First-principles data

crystal	space group	system	functional	remark	result
hexagonal AuC2Hf4Zn	P-6m2	-	DFT-HSE06	-	near-Fermi-level density of states (DOS, window half-width ≈ 0.4 eV) 0.441 states/eV per atom
palladium	-	-	DFT-PBEsol	-	near-Fermi-level density of states (DOS, window half-width ≈ 0.4 eV) 1.750 states/eV per atom
tetragonal GaNi6W	P4/mmm	Si_{Ga}, 1 out of 4	r2SCAN+SOC	-	near-Fermi-level density of states (DOS, window half-width ≈ 0.4 eV) 0.709 states/eV per atom
CuAl2-type dichromium boride	-	O_{B}, 12.5% O doping	TASK	-	near-Fermi-level density of states (DOS, window half-width ≈ 0.4 eV) 0.766 states/eV per atom
BaPdNiGa	R3m	-	DFT-HSE06	-	near-Fermi-level density of states (DOS, window half-width ≈ 0.4 eV) 0.422 states/eV per atom
Ag5Cu6Al	Cm	neutral Cu vacancy (site 5 of 6), 36-atom cell	HISS	-	near-Fermi-level density of states (DOS, window half-width ≈ 0.4 eV) 0.218 states/eV per atom
ZrSeTe	Cm	As substituting for Te (site 1 of 4), 1 in 12	rVV10	-	near-Fermi-level density of states (DOS, window half-width ≈ 0.4 eV) 0.229 states/eV per atom
triclinic N6Nb2TiV3	P1	neutral Va_{V} (site 3 of 3), 36-site supercell	DFT-r2SCAN	doubtful	near-Fermi-level density of states (DOS, window half-width ≈ 0.4 eV) 0.389 states/eV per atom; spin polarization near E_F 8.66 %; net μ_spin per cell 5.36 μ_B; largest on-site spin moment 1.408 μ_B
rhombohedral Rh4Sc2SnZn	R-3m	Al_{Zn}, 1 out of 4	N12	-	near-Fermi-level density of states (DOS, window half-width ≈ 0.4 eV) 0.437 states/eV per atom
cubic InPtV6	Pm-3	Pd_{Pt}, 1 out of 4	DFT-r2SCAN	-	near-Fermi-level density of states (DOS, window half-width ≈ 0.4 eV) 1.189 states/eV per atom
trigonal HfN3Sc2	P-3m1	neutral C_{i}, 24-site supercell	DFT-PBEsol	-	near-Fermi-level density of states (DOS, window half-width ≈ 0.4 eV) 0.207 states/eV per atom
orthorhombic Ge2Pd3Zr	Pmc21	Na_{Zr}, 1 out of 4	r2SCAN+SOC	-	near-Fermi-level density of states (DOS, window half-width ≈ 0.4 eV) 0.442 states/eV per atom
trigonal Nb2Se2Te4W	P3m1	neutral Va_{Nb} (site 2 of 2), 36-site supercell	DFT (LDA)	-	near-Fermi-level density of states (DOS, window half-width ≈ 0.4 eV) 0.516 states/eV per atom
hexagonal PtSiTi	P63mc	Zn_{Pt}, 1 out of 12	DFT (LDA)	-	near-Fermi-level density of states (DOS, window half-width ≈ 0.4 eV) 0.493 states/eV per atom
hexagonal Ge4Zr5	P63/mcm	-	vdW-DF3-opt2	-	near-Fermi-level density of states (DOS, window half-width ≈ 0.4 eV) 0.536 states/eV per atom
L12 Fe3Pt	Pm-3m	Ti substituting for Pt, 1 in 8	GAM	doubtful	near-Fermi-level density of states (DOS, window half-width ≈ 0.4 eV) 1.021 states/eV per atom; spin polarization near E_F -71.25 %; net μ_spin per cell 70.45 μ_B; largest on-site spin moment 2.942 μ_B
hexagonal CoSb3Zr5	P63/mcm	Ti_{Zr} (17-fold site), 1 out of 20	HSE12s	-	near-Fermi-level density of states (DOS, window half-width ≈ 0.4 eV) 0.545 states/eV per atom
orthorhombic AgSb4Sn5	Fmmm	-	DFT (LDA)	-	near-Fermi-level density of states (DOS, window half-width ≈ 0.4 eV) 0.493 states/eV per atom
orthorhombic BCuIr	Fdd2	-	r2SCAN+SOC	-	near-Fermi-level density of states (DOS, window half-width ≈ 0.4 eV) 0.220 states/eV per atom
rhombohedral CHf2Sn	R-3m	-	r2SCAN+SOC	-	near-Fermi-level density of states (DOS, window half-width ≈ 0.4 eV) 0.434 states/eV per atom
monoclinic Mg5PRh6	C2/m	Ni_{Rh} (13-fold site), 1 out of 12	optB86b-vdW	-	near-Fermi-level density of states (DOS, window half-width ≈ 0.4 eV) 0.350 states/eV per atom
monoclinic La5Sb6Y	C2/m	neutral Cu_{i}, 36-site supercell	DFT-r2SCAN	-	near-Fermi-level density of states (DOS, window half-width ≈ 0.4 eV) 0.141 states/eV per atom
NbCuSe2	P63mc	neutral H interstitial, 32-atom cell	optB88-vdW	-	near-Fermi-level density of states (DOS, window half-width ≈ 0.4 eV) 0.266 states/eV per atom
trigonal C3HfNbTa	P3m1	Si_{C} (site 5 of 6), 1 out of 24	DFT-PBEsol	-	near-Fermi-level density of states (DOS, window half-width ≈ 0.4 eV) 0.349 states/eV per atom
trigonal Al6IrSi2	P31m	neutral Ir_{Al} (4-fold site), 27-site supercell	HISS+SOC	-	near-Fermi-level density of states (DOS, window half-width ≈ 0.4 eV) 0.239 states/eV per atom
tetragonal CdPPd5	P4/mmm	As_{P}, 1 out of 4	TM	-	near-Fermi-level density of states (DOS, window half-width ≈ 0.4 eV) 0.433 states/eV per atom
trigonal HfSe2Te2Ti	P-3m1	neutral Se_{Te}, 54-site supercell	optB86b-vdW	-	near-Fermi-level density of states (DOS, window half-width ≈ 0.4 eV) 0.496 states/eV per atom
monoclinic Ag6MgY	C2/m	-	DFT (LDA)	-	near-Fermi-level density of states (DOS, window half-width ≈ 0.4 eV) 0.387 states/eV per atom
BaAlP2O8	P-3m1	-	DFT-r2SCAN	-	near-Fermi-level density of states (DOS, window half-width ≈ 0.4 eV) 0.499 states/eV per atom
monoclinic IrZr	P21/m	neutral Va_{Ir} (11-fold site), 32-site supercell	DFT-PBEsol	-	near-Fermi-level density of states (DOS, window half-width ≈ 0.4 eV) 0.515 states/eV per atom
tetragonal AgCu2SbTe4	I-42m	Bi_{Te}, 1 out of 20	DFT-HSE06	-	near-Fermi-level density of states (DOS, window half-width ≈ 0.4 eV) 0.181 states/eV per atom
tetragonal Ni4Pd4Pt	I4/mmm	Au_{Ni}, 1 out of 12	DFT-PBEsol	-	near-Fermi-level density of states (DOS, window half-width ≈ 0.4 eV) 1.469 states/eV per atom; spin polarization near E_F -49.79 %; net μ_spin per cell 13.12 μ_B; largest on-site spin moment 0.828 μ_B